Calculated properties

With r2SCAN, we obtain for CrRhV4 (P-4m2) an energy of formation of -0.18 eV/atom.
With r2SCAN+rVV10, we obtain for BiNbSbSe6 (P1) an energy of formation of -0.48 eV/atom.
Calculations on InSb2Sc (P3m1) with r2SCAN+rVV10 yield an energy of formation of -0.45 eV/atom.
With r2SCAN, we obtain for HfNbCu2 (Pccm) an energy of formation of -0.09 eV/atom.
With r2SCAN+rVV10, we obtain for MoO7RhTa (P-1) an energy of formation of -2.16 eV/atom.
With r2SCAN, we obtain for Al2Au3Ga4 (P-3m1) an energy of formation of -0.30 eV/atom.
With r2SCAN, we obtain for BaLaN3Sn2 (P1) an energy of formation of -0.68 eV/atom.
Calculations on V3As2Se3 (P63/mmc) with r2SCAN+rVV10 yield an energy of formation of -0.57 eV/atom.
Calculations on Cm6NiSb2 (Immm) with r2SCAN yield an energy of formation of -0.57 eV/atom.
With r2SCAN+rVV10, we obtain for La2Mg2Te5 (P-4m2) an energy of formation of -1.47 eV/atom.
With r2SCAN+rVV10, we obtain for BaCaSi (Pnma) an energy of formation of -0.55 eV/atom.
With r2SCAN, we obtain for Gd2MgO4 (Fd-3m) an energy of formation of -3.28 eV/atom.
With r2SCAN, we obtain for Y2TiAl (P21/m) an energy of formation of -0.21 eV/atom.
With r2SCAN, we obtain for Al2Cu2O5 (C2/c) an energy of formation of -2.06 eV/atom.
With r2SCAN+rVV10, we obtain for CdIn2P2Te (Imm2) an energy of formation of -0.37 eV/atom.
With r2SCAN, we obtain for Co2N3ScSr2 (Cmc21) an energy of formation of -0.88 eV/atom.
Calculations on Co2NaO4 (P21/m) with r2SCAN+U yield an energy of formation of -1.32 eV/atom.
With r2SCAN+rVV10, we obtain for Re(NH3)2O(OH)2·2H2O (C2) an energy of formation of -0.85 eV/atom.
Calculations on IrO5Sb2 (Pc) with r2SCAN+rVV10 yield an energy of formation of -1.27 eV/atom.
Calculations on N6Sr3Ti2V (P4/nmm) with r2SCAN yield an energy of formation of -1.49 eV/atom.
With r2SCAN+rVV10, we obtain for Cl7SbZn (P-1) an energy of formation of -1.08 eV/atom.
With r2SCAN, we obtain for CCaN2 (R-3m) an energy of formation of -1.02 eV/atom. Experimentally, it has a formation enthalpy of -85 kcal/mol (298 K).
With r2SCAN+rVV10, we obtain for Bi2SbTe6Y (P4/mmm) an energy of formation of -0.31 eV/atom.
With r2SCAN+rVV10, we obtain for BiIn3Te6 (P1) an energy of formation of -0.36 eV/atom.